DFT results

DFT (PBEsol) predicts that BiO4Rb2Sb [C2, no. 5] (uniaxial [100] strain of +3%, laterally clamped) (remark: without LO-TO splitting) has a highest Γ-point phonon frequency of 582 cm^-1.

DFT (r2SCAN) gives CsH2I4Na [I422, no. 97] (remark: without LO-TO splitting) a highest Γ-point phonon frequency of 746 cm^-1.

DFT (PBEsol) predicts that PtSr2Zn [R3m, no. 160] (remark: without LO-TO splitting) has a highest Γ-point phonon frequency of 194 cm^-1.

DFT (r2SCAN) gives Al2GaP3 [I-4m2, no. 119] ((001) plane strained biaxially by +2%) (remark: without LO-TO splitting) a highest Γ-point phonon frequency of 444 cm^-1.

DFT (PBEsol) predicts that InSTl [Cmcm, no. 63] (in the unit cell of KInS) (remark: without LO-TO splitting) has a highest Γ-point phonon frequency of 221 cm^-1.

DFT (PBEsol) predicts that Pd5Sn7 [I4mm, no. 107] (-3% strain applied along the [100] axis) (remark: without LO-TO splitting) has a highest Γ-point phonon frequency of 206 cm^-1.

DFT (r2SCAN) predicts that CaTeF6 [C2/m] (remark: without LO-TO splitting) has a highest Γ-point phonon frequency of 575 cm^-1.

DFT (PBEsol) predicts that Hg7S2Se2Te3 [C2/m, no. 12] (remark: without LO-TO splitting) has a highest Γ-point phonon frequency of 189 cm^-1.

rVV10 predicts that S4Se6Sn4Ti [P3m1, no. 156] (at p = 1 GPa) (remark: without LO-TO splitting) has a highest Γ-point phonon frequency of 311 cm^-1.

DFT (r2SCAN) predicts that Cd2HgMgTe4 [Pm, no. 6] (at p = 6 GPa) (remark: without LO-TO splitting) has a highest Γ-point phonon frequency of 304 cm^-1.

GFN1-xTB (tight binding) gives ordered Si0.125Ge0.875 [P-4m2, no. 115] (uniaxial [110] strain of -3%, laterally clamped) (remark: without LO-TO splitting) a highest Γ-point phonon frequency of 333 cm^-1.

DFT (r2SCAN) gives Al4As3BSb2 [Cm, no. 8] (in the unit cell of Ga4BAs3Sb2) (remark: without LO-TO splitting) a highest Γ-point phonon frequency of 577 cm^-1.

DFT (PBEsol) gives InRh2Y2 [Immm, no. 71] (remark: without LO-TO splitting) a highest Γ-point phonon frequency of 200 cm^-1.

DFT (PBEsol) predicts that ordered Mg0.2Cd0.8S [I-4m2, no. 119] (remark: without LO-TO splitting) has a highest Γ-point phonon frequency of 357 cm^-1.

hybrid DFT (HSE06) gives Ba2Mn2O8Sr [R-3m, no. 166] (remark: without LO-TO splitting) a highest Γ-point phonon frequency of 895 cm^-1.

PET-MAD-S 1.6 (machine-learned potential) predicts that CGeSi5Sn [Pmm2, no. 25] (+6.75% [001]/[010] shear strain) (remark: without LO-TO splitting) has a highest Γ-point phonon frequency of 684 cm^-1.

MACE-MPA-0 (machine-learned potential) predicts that VPdSb [F-43m] (at 2.5 GPa) (remark: without LO-TO splitting) has a highest Γ-point phonon frequency of 182 cm^-1.

DFT (PBEsol) gives AuAg4In3 [P-6m2] (remark: without LO-TO splitting) a highest Γ-point phonon frequency of 171 cm^-1.

DFT (r2SCAN) predicts that CuAuCdGeS3Te [P1] (at 2 GPa) (remark: without LO-TO splitting) has a highest Γ-point phonon frequency of 370 cm^-1.

DFT (PBEsol) gives TiN (titanium nitride) [P-6m2, no. 187] (remark: without LO-TO splitting) a highest Γ-point phonon frequency of 522 cm^-1.

DFT (r2SCAN) gives ZnSnSb2 (zinc tin antimonide) [I-42d, no. 122] ((110) plane strained biaxially by +0.75%) (remark: without LO-TO splitting) a highest Γ-point phonon frequency of 195 cm^-1.

PET-MAD-S 1.6+D3(BJ) (machine-learned potential) gives CaCu2S3SeSi [Cm, no. 8] (remark: without LO-TO splitting) a highest Γ-point phonon frequency of 517 cm^-1.

hybrid DFT (HSE06) predicts that Al4BiNP2 [P-4m2, no. 115] (in the unit cell of Al4NP2Sb) (remark: without LO-TO splitting) has a highest Γ-point phonon frequency of 501 cm^-1.

hybrid DFT (HSE06) predicts that L12 Ir3Ti [Pm-3m, no. 221] (biaxially strained by +2% in the (111) plane, cell otherwise fixed) (remark: without LO-TO splitting) has a highest Γ-point phonon frequency of 192 cm^-1.

DFT (PBEsol) gives BiLaO2Se [I4mm, no. 107] (remark: without LO-TO splitting) a highest Γ-point phonon frequency of 433 cm^-1.

DFT (r2SCAN) predicts that Sr2PbO4-type cadmium stannate ((100) plane strained biaxially by -1.2%) (remark: without LO-TO splitting) has a highest Γ-point phonon frequency of 615 cm^-1.

SevenNet-l3i5 (machine-learned potential) predicts that Ag2CoSnTe4 [I-42m, no. 121] (remark: not the ground state; without LO-TO splitting) has a highest Γ-point phonon frequency of 184 cm^-1.

DFT (PBEsol) gives In2GaAl3Sb6 [P-4m2] (remark: without LO-TO splitting) a highest Γ-point phonon frequency of 320 cm^-1.

DFT (r2SCAN) predicts that Cu3Ti [Pmmn, no. 59] (-1% strain applied along the [100] axis) (remark: without LO-TO splitting) has a highest Γ-point phonon frequency of 279 cm^-1.

DFT (PBEsol) predicts that LiLu2O3H [Immm] (remark: without LO-TO splitting) has a highest Γ-point phonon frequency of 1726 cm^-1.

SevenNet-0 (machine-learned potential) predicts that CoHf2Sn3 [Cmmm, no. 65] (remark: without LO-TO splitting) has a highest Γ-point phonon frequency of 203 cm^-1.

DFT (PBEsol) predicts that O4PbSr3 [Amm2, no. 38] (remark: without LO-TO splitting) has a highest Γ-point phonon frequency of 277 cm^-1.